Y6Ag4AlGa intermetallic (C2/m) by PET-OMAD-S (machine-learned potential) -> polycrystalline transverse sound velocity 2.077 km s⁻¹, θ_D from the mean sound velocity 244.0 K